First-principles data

## Sr2Si3O8 (P21/c)
r2SCAN0 results
net moment: 0.00 μB per atom

## half-Heusler ErNiBi (F-43m, no. 216)
HSE results
remark: 4f moments left out
net moment: 0.00 μB per atom

## tetragonal MnFe5Al6 (P4/mmm, no. 123)
r²SCAN results
net moment: 0.04 μB per atom

## monoclinic ZrNbC2 (C2/m, no. 12)
r²SCAN results
net moment: 0.00 μB per atom

## monoclinic Tb5AsSe5 (C2/m, no. 12)
r2SCAN+rVV10 results
remark: 4f moments left out
net moment: 0.00 μB per atom

## hexagonal Hf3Co2In3 (P-62m, no. 189)
GGA-PBEsol results
net moment: 0.00 μB per atom

## tetragonal NdZrH4 (P4/mmm, no. 123)
r²SCAN results
remark: 4f moments left out
net moment: 0.00 μB per atom

## rhombohedral As3Te2 (R-3m, no. 166)
r2SCAN+rVV10 results
net moment: 0.00 μB per atom

## rhombohedral BaSn2P2 (R-3m, no. 166)
r²SCAN results
net moment: 0.00 μB per atom

## LiTa3B8 (P6/mmm)
r²SCAN results
net moment: 0.00 μB per atom

## orthorhombic Sr4Zr3O10 (Fmm2, no. 42)
r²SCAN results
net moment: 0.00 μB per atom

## cubic YSc3O6 (Ia-3, no. 206)
HSE results
net moment: 0.00 μB per atom

## CuMn4GaS8 (F-43m)
r²SCAN results
net moment: 1.14 μB per atom

## triclinic LuMoO4 (P-1, no. 2)
HSE results
net moment: 0.00 μB per atom

## orthorhombic Rb2NiP2 (Cmcm, no. 63)
r2SCAN+rVV10 results
net moment: 0.00 μB per atom

## monoclinic magnesium orthotitanate (Mg2TiO4) (C2/m, no. 12)
r²SCAN results
net moment: 0.00 μB per atom

## triclinic Cu3ZnV4O14 (P1, no. 1)
r2SCANh results
net moment: 0.05 μB per atom

## Y6GaSi2 (P-62m)
GGA-PBEsol results
net moment: 0.00 μB per atom

## orthorhombic Ca14CuCdO16 (Pmmm, no. 47)
r2SCAN+U results
net moment: 0.00 μB per atom

## Cu3TiS4 (P-43m)
r²SCAN results
net moment: 0.10 μB per atom

## SrNb2O6 (P21/c)
r2SCANh results
net moment: 0.00 μB per atom

## triclinic Sr12Co10O27 (P1, no. 1)
r2SCAN+U results
net moment: 0.00 μB per atom

## rhombohedral BiInS2 (R-3m, no. 166)
r²SCAN results
net moment: 0.00 μB per atom

## triclinic Sr6In2N (P-1, no. 2)
r²SCAN results
net moment: 0.00 μB per atom

## β-gallium oxyhydroxide (Pmn21, no. 31)
HSE results
net moment: 0.00 μB per atom

## Th2C (Fd-3m)
r²SCAN results
remark: the magnetic order is undecided
net moment: 0.19 μB per atom

## K2Ni5Si4 (C2/m)
r²SCAN results
net moment: 0.00 μB per atom

## InSbF6 (R-3)
r2SCAN+rVV10 results
net moment: 0.00 μB per atom

## monoclinic NiAu2GeO4 (P2/m, no. 10)
r2SCAN+U results
net moment: 0.00 μB per atom

## tetragonal Ta8W (I4/mmm, no. 139)
r²SCAN results
net moment: 0.00 μB per atom

## orthorhombic WMn3B4 (Pmm2, no. 25)
r²SCAN results
net moment: 0.86 μB per atom

## SmAgIn2 (I4/mmm)
r²SCAN results
remark: 4f moments left out
net moment: 0.00 μB per atom